First-principles data

Q: What does PET-OMat-S (machine-learned potential) give for the point defect V_Zn⁰ (site 5 of 5) in triclinic Hg2Zn5Se2Te5 in P1, #1 (28-atom cell, from the pure elements)?
A: The energy of formation is 2.10 eV.

Task: estimate the DFT (PBEsol) result for a neutral Hg interstitial in CdHgZn3Te5 in P1 (30-atom cell, from the pure elements).
Answer: energy of formation 1.59 eV